First-principles data

LaMo2F11 (space group Ibam); r2SCAN+U shifted to the HSE06 gap; refractive index in the long-wavelength limit 1.62; high-frequency relative permittivity 2.64; refractive index at 589 nm 1.65; long-wavelength Δn 0.015; birefringence at 589 nm 0.018; Abbe number (νd) 35
Al2BiSb (space group I-42d); r2SCAN shifted to the HSE06 gap + SOC; refractive index in the long-wavelength limit 3.48; high-frequency relative permittivity 12.1; refractive index at 589 nm 4.40; long-wavelength Δn 0.006; birefringence at 589 nm 0.049; energy at which direct absorption first reaches 1 per micrometre 1.05 eV
niobium technetium oxide (NbTcO4) (space group I41md, #109); r2SCAN shifted to the HSE06 gap; refractive index in the long-wavelength limit 2.97; high-frequency relative permittivity 8.82; refractive index at 589 nm 3.84; long-wavelength Δn 0.190; birefringence at 589 nm 0.358; energy at which direct absorption first reaches 1 per micrometre 2.06 eV
lithium neptunium sulfide (Li3NpS4) (space group P2/c, #13); r2SCAN shifted to the HSE06 gap; refractive index in the long-wavelength limit 3.02; high-frequency relative permittivity 9.12; refractive index at 589 nm 2.89; long-wavelength Δn 0.819; birefringence at 589 nm 1.334; energy at which direct absorption first reaches 1 per micrometre 1.20 eV
cesium uranium ruthenium oxide (Cs2U3RuO12) (space group R-3m, #166); r2SCAN shifted to the HSE06 gap; refractive index in the long-wavelength limit 2.17; high-frequency relative permittivity 4.71; refractive index at 589 nm 2.34; long-wavelength Δn 0.111; birefringence at 589 nm 0.157; energy at which direct absorption first reaches 1 per micrometre 2.10 eV
CoVO3 (space group P-1); r2SCAN+U shifted to the HSE06 gap; refractive index in the long-wavelength limit 2.37; high-frequency relative permittivity 5.62; refractive index at 589 nm 2.50; long-wavelength Δn 0.278; birefringence at 589 nm 0.330; Abbe number (νd) 11
Rb6Ba4Cu12Se13 (space group Im-3); r2SCAN+rVV10 shifted to the HSE06 gap; refractive index in the long-wavelength limit 2.45; high-frequency relative permittivity 5.99; refractive index at 589 nm 2.70; energy at which direct absorption first reaches 1 per micrometre 1.80 eV; computed absorption threshold measured from the band-gap energy 0.02 eV; energy at which direct absorption first reaches 10 per micrometre 2.73 eV
C8H22CeCl3O3 (space group P-1, #2); r2SCAN+rVV10 shifted to the HSE06 gap; refractive index in the long-wavelength limit 1.52; high-frequency relative permittivity 2.31; refractive index at 589 nm 1.53; long-wavelength Δn 0.028; birefringence at 589 nm 0.029; Abbe number (νd) 85